Calculated properties

r2SCAN+rVV10 run on SiCl₄ on an initially clean (100) surface of NiO, molecularly adsorbed at 0.73 per nm² (remark: no Hubbard U) finished: shortest bond from adsorbate Cl to surface Ni = 2.46 Å, shortest bond from adsorbate Si to surface O = 1.65 Å, largest change in Si-Cl bond length on adsorption = 0.163 Å
harmonic transition-state theory on optB88-vdW//rev-vdW-DF2 run on the reaction Ir(Me-amd)(CO)2* + O* → Ir(CH3NC(CH3)NCH2)(CO)2* + OH* on Ir(111), Me-amd: N,N'-dimethylacetamidinate (remark: the same calculation in rev-vdW-DF2 missed its lab check on barriers) finished: log10 of the forward rate constant in s⁻¹ (200 °C, per site at unit coverages) = -0.3, log10 of the forward rate constant in s⁻¹ (300 °C, per site at unit coverages) = 1.8, log10 of the forward rate constant in s⁻¹ (400 °C, per site at unit coverages) = 3.3, log10 of the backward rate constant in s⁻¹ (300 °C, per site at unit coverages) = 4.3
RPBE-D3//r2SCAN+rVV10 run on NH adsorbed on β-Si3N4(0001) with 6.0 NH2 and 6.0 NH per nm², coverage 0.67 per nm², reacted: N2H3 (with NH2 from the surface, on Si) (remark: not checked against measurements; other products may be lower) finished: reactive adsorption energy from the gas (negative if exothermic) = -2.52 eV
HSE06 on r2SCAN+rVV10 geometries run on polar orthorhombic (Pca21) Hf0.5Zr0.5O2 with Ge on 6.25% of the cation sites, (111) film at -1% biaxial strain, one quasi-random Hf15Zr15Ge2O64 cell, lowest unconstrained path found for polarization reversal in 32 formula units (remark: not checked against measurements) finished: switching barrier = 7.2 meV per formula unit
r²SCAN run on amorphous InGaZnO_x (In/Ga/Zn molar ratio 5/1/3), Zn atom (bonded to 4 O; 2.94 Å from the defect) at an O vacancy holding one H (charge +1; as H on metal; the missing O was bonded to 1 Ga and 2 Zn; nearest metals Ga at 1.8 Å, Zn at 2.0 Å, Zn at 2.3 Å, Zn at 2.9 Å and Zn at 3.2 Å) (remark: not checked against measurements; a learned potential made the glass; without the cell's charged background, about 0.2 eV higher per unit of positive charge; with the core hole its sign may differ) finished: initial-state Zn 1s binding-energy shift (relative to its element's mean in the defect-free film) = 0.49 eV, initial-state Zn 1s binding-energy shift (relative to the same atom without the defect) = 0.08 eV
rev-vdW-DF2//r2SCAN+rVV10 run on F-terminated α-Al₂O₃(0001) (15.3 F/nm²), ligand transfer F* + BCl3 → Cl* + BFCl2, which hands Cl to a top Al atom (originally bonded to 3 O and 3 F; already with 1 Cl in place of as many F), 1.37 nm² slab cell (remark: r2SCAN+rVV10 missed its lab check on barriers; a surface atom is also pulled from its site) finished: activation barrier (from the adsorbed state) = 2.04 eV, transition-state energy (relative to the separated reactants) = 1.76 eV, reverse barrier (from the adsorbed products) = 0.12 eV
RPBE//rev-vdW-DF2 run on SiH₂* dissociation to SiH* + H* at the (0001) surface of cobalt (remark: not checked against measurements) finished: reaction energy (each species adsorbed separately) = -0.21 eV
r2SCAN+rVV10 run on amorphous SiO₂ with 4.1 OH per 100 Å² of surface, reaction O-H* + WCl5 → O-WCl4* + HCl at a full inhibitor layer of (dimethylamino)trimethylsilane (bound by SiMe3(NMe2) + H* → SiC3H9* + C2H7N; 2.8 per nm²), in-plane cell area 1.45 nm² (remark: not checked against measurements; one patch of a glass that a learned potential made; the slab has a lower form) finished: transition-state energy (relative to the separated reactants) = 1.60 eV, activation barrier (from the adsorbed state) = 2.17 eV, shift of the transition-state energy by the inhibitor (inhibited less uninhibited surface, each at its best site) = 2.14 eV, reaction energy (from the separated reactants to the adsorbed products) = 1.01 eV, reaction energy (from the separated reactants to the separated products) = 0.31 eV
GGA-PBEsol run on rutile TiO2, (101) film clamped to the lattice of RuO2, space group P21/c, the ideal rutile cell's axes (remark: the same calculation in r2SCAN+rVV10 missed its lab check; r2SCAN+rVV10 missed a lab check of how strain shifts anatase's soft mode; undoped rutile TiO2 comes out much too soft) finished: soft-mode frequency along a = 83 cm-1, soft-mode frequency along b = 132 cm-1, soft-mode frequency along c = 83 cm-1, soft-mode share of the ionic permittivity along a = 0.68, soft-mode share of the ionic permittivity along b = 0.90, soft-mode share of the ionic permittivity along c = 0.67
optB88-vdW//PBE0-D3(BJ) run on the gas-phase reaction IrO2 → IrO + O (remark: not checked against measurements; spin-orbit coupling is treated only roughly) finished: reaction enthalpy at 298 K = 601.7 kJ/mol
ωB97M-V/SMD//B3LYP-D4 run on second intermediate in the aqueous cleavage of the Si-N bond of Si(OH)3-NHSiH3 (a cluster model of silicon nitride) by water (helped by NH4⁺), 3 further explicit waters, etchant at 1 mol/L, associative path; at this point: adduct finished: Si-N Wiberg bond order (bond to the leaving group) = 0.38, intrinsic atomic orbital charge on the central Si = 1.85 e, intrinsic atomic orbital charge on the leaving N = -0.93 e
LAK + Landauer transport run on B at the Σ7 (213̄0) symmetric tilt boundary about [0001] in hcp Ru, interstitial dopant, areal concentration 1.64×10¹⁸ m⁻² (remark: the same calculation in r2SCAN missed its lab check on pure metals' clean boundaries; may not be converged) finished: specific resistance added to the clean boundary's = 0.044 fΩ m², specific resistance = 0.622 fΩ m², mean electron reflection probability = 47.8 %, Landauer conductance per area = 0.7677 ×10¹⁵ S/m²
HSE06 (partly with r2SCAN force constants) + T-matrix and Boltzmann transport run on 4H-silicon carbide, Pt dopant on a Si site, polytype 4H, Si h-site, defect charge -1, spin 2S = 3, no carrier-phonon scattering, N_def = 1×10²⁰ cm⁻³, orientational average (remark: the same calculation in r2SCAN missed its lab check on dopants that give free carriers; leaves out scattering by the defect's spin or reorientation; from a small supercell, whose images affect the defect strongly) finished: lattice thermal conductivity at 300 K (with only the defect's mass change) = 143 W/(m K)
HISS run on a Si dangling bond (backed by two Si and one O) near the interface of HfO2/SiO2 on Si(001), 0.5 Å into the Si from interface 4, the lower (001) face of Si against SiO2, total charge 0, reaction: Si-H → bare Si + H on a nearby anion (remark: one path at one site in one model; the products have a lower arrangement; the same calculation in HSE06 missed its lab check) finished: reverse barrier = 0.09 eV, reaction energy (final less initial state) = 2.84 eV
B2GP-PLYP-D3(BJ)//ωB97X-D3(BJ) run on gas-phase dissociative ionization e⁻ + MgCp(NHMe) → MgCp + NHMe⁺ (rearranged) + 2 e⁻ (remark: not checked against measurements) finished: thermochemical threshold energy at 0 K = 9.09 eV
transition-state theory on r2SCAN+rVV10 with PBEsol's prefactor run on single Mo adatom on Cu(100) with Co in a quarter of its top layer (remark: not checked against measurements; functionals disagree on its spin; the added element's arrangement is assumed) finished: rate per path of hopping in the easiest direction (25 °C) = 31000 s⁻¹, rate per path of hopping in the easiest direction (100 °C) = 1.5e+06 s⁻¹, rate per path of hopping in the easiest direction (250 °C) = 1.2e+08 s⁻¹, rate per path of hopping in the easiest direction (400 °C) = 1.3e+09 s⁻¹
a collision-limit estimate on ωB97M-V//PBE0-D3(BJ) with Lindemann falloff run on gas-phase reaction Ru(acac)2(CO)2 → Ru(acac)2(CO) + CO, acac: acetylacetonate (remark: not checked against measurements) finished: log10 of an upper bound on the rate constant in s⁻¹ (300 °C, in 100 Pa of N2) = 3.8
r2SCAN+rVV10 run on ClF₃/fluorinated rutile-TiO₂(110) (F_t 5.2 nm⁻², F_br 5.2 nm⁻²), molecularly adsorbed at 0.87 per nm² (remark: the surface is metastable, as it has a lower form) finished: net Bader charge on the adsorbate = -0.01 e, vacuum level shift on adsorption = 0.19 eV
r2SCAN on r2SCAN+rVV10 geometries run on a-HfO₂ functionalized with OH at 6.7 groups/nm², C atom (bonded to 3 H and S) of intact adsorbed MeSH, coverage 0.84 × 10¹⁴ cm⁻² (remark: one small patch, and a learned potential made the glass) finished: Bader charge of C (ground state) = -0.15 e, Bader charge of C (with the core hole, counting its charge) = -1.11 e, adsorbate's gain of Bader electrons with the core hole (which overstates the charge transfer) = 0.15
RPBE run on B₂H₆ on clean W(110), coverage 0.88 per nm², reacted: split into BH3 (on W), BH2 (on W) and H (on W), 3 B-H bonds opened (remark: the same calculation in r2SCAN+rVV10 missed its lab check; other products may be lower) finished: reactive adsorption energy from the gas (negative if exothermic) = -2.78 eV
rev-vdW-DF2 run on solid Al2(C12H18N2O2)(Me)4 (C12H18N2O2 has SMILES CC([O-])=CC(C)=NCCN=C(C)C=C(C)[O-]), molecular crystal, SG P1̄, 1 f.u./primitive cell (remark: this method missed its lab check on differences between like compounds; this functional's sublimation energies depend on the pseudopotentials) finished: static sublimation energy (no vibrations) = 163.1 kJ/mol, sublimation enthalpy at 298 K = 158.0 kJ/mol, energy to separate the crystal into unrelaxed molecules = 166.8 kJ/mol, energy change of a free molecule on relaxing from its shape in the crystal = -3.6 kJ/mol
BEEF-vdW on rescaled rev-vdW-DF2 geometries run on substitutional I at the Si site 3.0 Å below the Co/Si-terminated CoSi(100) surface (remark: the same calculation in rev-vdW-DF2 missed its lab check on pure metals) finished: segregation energy (from the like site 4.4 Å deep, negative if this site is favored) = -0.38 eV
scalar-relativistic LDA run on isolated neutral Co–Xe atom pair, most stable electronic state found within the spin-unrestricted approach (remark: unlike r2SCAN's) finished: net number of unpaired spins (2.2 Å apart) = 1
r2SCAN with semicore states run on amorphous InGaZnO_x (In/Ga/Zn molar ratio 5/1/6), Zn atom (bonded to 4 O at 1.88 to 2.07 Å), melt-quench model no. 4, without defects (remark: such values missed their lab check; a learned potential made the glass) finished: quadrupole coupling C_Q of ⁶⁷Zn = -27.5 MHz
scalar-relativistic ωB97M-V run on isolated neutral Rb–Pd atom pair, classical trajectories on the repulsive branch of the lowest potential curve found, at the stated c.m. energy (remark: not checked against measurements) finished: momentum-transfer cross section (at 100 eV) = 4.66 Å², momentum-transfer cross section (at 300 eV) = 3.03 Å², momentum-transfer cross section (at 1000 eV) = 1.72 Å², momentum-transfer cross section (at 3000 eV) = 0.898 Å²
LC-ωPBE-D3(BJ)/SMD//B3LYP-D4 run on cleavage of the Si–H bond in Si(OH)F₂-H by aqueous HF, extra explicit waters: 3, etchant: 1 M, mechanism: associative (remark: this method missed its lab check; the change with temperature is unreliable) finished: log10 of the Eyring rate per bond in s⁻¹ (80 °C, 1 mol/L of etchant) = 1.8
PBE0-D3(BJ) run on the gas-phase reaction Sb(NMe2)3 + NH3 → Sb(NH2)(NMe2)2 + HNMe2 finished: magnitude of the transition state's imaginary frequency = 1007 cm-1, N-H distance in the transition state (breaking bond) = 1.386 Å, Sb-N distance in the transition state (breaking bond) = 2.216 Å, N-H distance in the transition state (forming bond) = 1.202 Å, Sb-N distance in the transition state (forming bond) = 2.433 Å
harmonic transition-state theory on rev-vdW-DF2 run on reaction Ta(N(CH3)2)2(NH2)* → Ta(N(CH3)2)(NH2)* + N(CH3)2* on N-terminated ε-TaN(10-11) (remark: this method missed its lab check on barriers) finished: log10 of the forward rate constant in s⁻¹ (200 °C) = 5.7, log10 of the forward rate constant in s⁻¹ (300 °C) = 6.9, log10 of the forward rate constant in s⁻¹ (400 °C) = 7.7, log10 of the backward rate constant in s⁻¹ (300 °C, per site at unit coverages) = 3.9
ωB97M-V without VV10//ωB97X-D3(BJ) run on gaseous Si(vinyl)F3, name: trifluoro(vinyl)silane finished: dipole moment = 2.62 D
r2SCAN with a full core hole run on non-crystalline In₂O₃, O atom (of a hydroxyl; neighbours In at 2.14 Å (which has 6 O), In at 2.17 Å (6 O), In at 2.20 Å (5 O); H at 1.044 Å; 1.04 Å from the defect) at interstitial H (charge +1; as a hydroxyl; nearest metals In at 2.5 Å, In at 2.6 Å, In at 2.7 Å, In at 2.7 Å and In at 2.7 Å), 1 eV smearing, energy calibration from the experimental ZnO peak position (remark: such values missed their lab check; a learned potential made the glass) finished: onset of the O K-edge absorption (where the cross-section reaches 0.25 Mb) = 532.98 eV, centroid of the O K-edge absorption (over 528 to 548 eV) = 539.83 eV, peak energy of the O K-edge absorption (1st of 2 peaks) = 534.3 eV, peak energy of the O K-edge absorption (2nd of 2 peaks) = 540.8 eV
optB88-vdW//rev-vdW-DF2 run on *HCHO → *CH₂ + *O on theta-CuAl₂(001) (Al-terminated) (remark: not checked against measurements) finished: reaction energy (each species adsorbed separately) = -1.73 eV
HISS run on Si on C's site near the interface of SiO2 on 4H-SiC(1-100), 0.2 Å into the amorphous SiO2 from interface 1, at a site bonded to 1 O + 3 Si (remark: one site in one model; one charge is only metastable; the same calculation in HSE06 missed its lab check) finished: transition level above valence band of 4H-SiC (0/-1) = 4.17 eV, transition level above valence band of 4H-SiC (-1/-2) = 4.62 eV